DFT results

formula & space group & system & theory & remark & substitution energy [eV] \\
\hline
InGa₂P₂As & P3m1, No. 156 & C atom occupying an As lattice site (site 2 of 2), 1 out of 6 & GAM & doubtful & 3.3 \\
pyrochlore Lu2Ge2O7 & Fd-3m & Ga substituting for Ge, 1 in 8 & HSE06 hybrid DFT & - & 2.6 \\
O1-NiO₂ & P3̄m1, No. 164 & In atom occupying a Ni lattice site, 1 out of 9 & r2SCAN+rVV10 & - & 0.9 \\
Ca₂Zn₃In & Cm, No. 8 & Ga atom occupying an In lattice site, 1 out of 4 & BEEF-vdW & doubtful: it includes the strain energy of another functional's geometry & -0.2 \\
Y₃AlO & Pm3̄m, No. 221 & Ta atom occupying an Y lattice site, 1 out of 24 & r2SCAN+D3(BJ)-ATM & doubtful & 2.4 \\
CaZnTeO5 & C2/c & Cd substituting for Zn, 1 in 4 & HSE06 hybrid DFT & - & 1.5 \\
Cu₂GaAlTe₄ & I4̄, No. 82 & Ge atom occupying an Al lattice site, 1 out of 4 & PET-OMat-S (machine-learned potential) & - & 1.4 \\
Ca5Ir3O12 & P-62m & Cd substituting for Ca (6-fold site), 1 in 10 & vdW-DF2 & doubtful: it includes the strain energy of another functional's geometry & 4.8 \\
Ti₆Al₂N & Fm3̄m, No. 225 & vanadium atom occupying a Ti lattice site, 1 out of 24 & HSE06 hybrid DFT & doubtful: the cells may differ in a second way, such as a distortion that only some of them made, so their differences needn't come from the stated change & -0.1 \\
CaZnIn₅ & P4/mmm, No. 123 & Hg atom occupying a Zn lattice site, 1 out of 4 & DFT (PBEsol) & - & 0.0 \\
Ta3S5 & P1 & As substituting for S (site 7 of 10), 1 in 20 & DFT-LDA & doubtful: it includes the strain energy of another functional's geometry & 2.3 \\
NaTaN₂ & I4̄2d, No. 122 & Si atom occupying a N lattice site, 1 out of 16 & SCAN+rVV10 & doubtful: it includes the strain energy of another functional's geometry & 5.1 \\
NaCl-type GaN & - & Ir atom occupying a Ga lattice site, 1 out of 27 & DFT-LDA & doubtful: it includes the strain energy of another functional's geometry & 2.2 \\
Cu₂CdSiSe₄ & Pmn2₁, No. 31 & Bi atom occupying a Si lattice site, 1 out of 4 & HSE06 hybrid DFT & doubtful: it includes the strain energy of another functional's geometry & 2.0 \\
PtTe & R-3m & Ge substituting for Pt, 1 in 14 & HSE06 hybrid DFT & doubtful: it includes the strain energy of another functional's geometry & 1.4 \\
L10 VIr & - & Au atom occupying a vanadium lattice site, 1 out of 16 & HSE06 hybrid DFT & - & 1.8 \\